Calculated properties

Calculations on the point defect Ti_Cr in hexagonal WMoCrC₃ [P6̄] (1-in-6 replacement) with r2SCAN meta-GGA yield a cell parameter a of 4.955 Å, a unit-cell edge length c of 2.774 Å, a ⟨d⟩ from the doped site to its 6 NNs of 2.177 Å and a relative change in volume per atom of 1.260 %. With HSE06 hybrid DFT, we obtain for cubic NiAsS [P2₁3] a near-Fermi-level density of states (DOS, window half-width ≈ 0.4 eV) of 0.399 states/eV per atom. Calculations on the point defect Mg_Hf⁰ in tetragonal MgHfAl₂ [P4/mmm] (vs. pure elements, 32 atoms/cell) with r2SCAN+rVV10+SOC yield a formation energy E_f of 1.45 eV. Calculations on tetragonal AgInGa₂ [P4/mmm] with HSE06 hybrid DFT yield a near-Fermi-level density of states (DOS, window half-width ≈ 0.4 eV) of 0.323 states/eV per atom. Calculations on the point defect W_Nb in tetragonal Nb₂Ga₃Al₃ [P4̄m2] (1-in-8 replacement) with DFT-LDA (remark: doubtful: it includes the strain energy of another functional's geometry) yield a ΔE_sub of 1.35 eV. Calculations on the point defect Si_Ge in tetragonal Mg₃Ge₂ [P4₃2₁2] (1-in-16 replacement) with DFT (PBEsol) yield a ΔE_sub of 0.30 eV. With r2SCAN meta-GGA, we obtain for the point defect V_Zn⁰ in orthorhombic Pd₈Zn₂As [Immm] (calculated in a cell of 33 atoms) an average outward breathing displacement of the defect's nearest neighbours of -0.025 Å and a largest host-atom relaxation distance of 0.140 Å. With r2SCAN meta-GGA, we obtain for a (112̄0)-oriented surface of hexagonal BaAgP [P6₃/mmc] (6.6 Å thin film) an ionization potential (IP) of 3.58 eV. With r2SCAN meta-GGA, we obtain for a (100)-oriented surface of orthorhombic Sc₂Ni₂Si [Immm] (7.8 Å thin film) a near-Fermi-level density of states (DOS, window half-width ≈ 0.2 eV) of 0.734 states/eV per atom. With HSE06 hybrid DFT, we obtain for the point defect V_Si⁰ in tetragonal Mg₂Ir₂Si [P4/mbm] (calculated in a cell of 40 atoms) a near-Fermi-level density of states (DOS, window half-width ≈ 0.4 eV) of 0.236 states/eV per atom. With DFT-LDA, we obtain for the point defect Fe_Ni in tetragonal MnNiN₂ [I4̄2d] (1-in-8 replacement) (remark: doubtful: it includes the strain energy of another functional's geometry) a ΔE_sub of -0.78 eV. Calculations on the point defect Bi_Hf (site 3 of 3) in triclinic Hf₅N₂ [P1̄] (1-in-20 replacement) with MACE-MPA-0 (machine-learned potential) yield a ΔE_sub of 3.57 eV. Calculations on SrAu2Zn2 [Cmme] with DFT (PBEsol) yield a near-Fermi-level density of states (DOS, window half-width ≈ 0.4 eV) of 0.426 states/eV per atom. With r2SCAN meta-GGA, we obtain for Be2ZnCdSi4P8 [C2] a D_calc of 3.116 g cm⁻³, an average nearest-neighbour interatomic distance of 2.215 Å, a cell parameter a of 7.491 Å, a unit-cell parameter b of 10.60 Å, a unit-cell edge length c of 7.461 Å and a conventional-cell β of 90.08 deg. With r2SCAN meta-GGA, we obtain for monoclinic Sr₂Pt₂Sn [C2/c] a separation of the closest pair of atoms of 2.723 Å. With r2SCAN meta-GGA, we obtain for Ag substituting for Mo in MoAl5 [P6322] (1 in 6) a near-Fermi-level density of states (DOS, window half-width ≈ 0.4 eV) of 0.264 states/eV per atom. With r2SCAN+rVV10, we obtain for a (101̄0)-oriented surface of hexagonal CoNiGe [P6̄2m] (11.4 Å thin film) a magnetization M of 0.47 μB per atom. With DFT-LDA, we obtain for the point defect Ge_In (site 3 of 3) in orthorhombic Ca₂In₈Ga [Cmmm] (1-in-24 replacement) a near-Fermi-level density of states (DOS, window half-width ≈ 0.4 eV) of 0.459 states/eV per atom. With DFT (PBEsol), we obtain for the point defect Na_Sn in LN-type ZnSnO₃ (1-in-8 replacement) a ΔE_sub of 5.78 eV. Calculations on the point defect V_F⁰ (next to 3 Mg) in orthorhombic Mg₃CdF₈ [Cmmm] (vs. pure elements, 24 atoms/cell) with DFT (PBEsol) yield a formation energy E_f of 6.32 eV. Calculations on cubic VNi₃Se₄ [P4̄3m] with r2SCAN+rVV10 yield a near-Fermi-level density of states (DOS, window half-width ≈ 0.4 eV) of 0.857 states/eV per atom. With SevenNet-0+D3(BJ) (machine-learned potential), we obtain for Pb2TiRuO6 [Pm] a volume per atom of 13.7 Å³ per atom. Calculations on the (110) surface of MgIrZn [I4mm] (4.4 Å film) with HSE06 hybrid DFT yield an electron work function of 3.89 eV. Calculations on rhombohedral Pd₂Se₃ [R3̄c] with r2SCAN+rVV10 yield a theoretical band gap of 0.00 eV.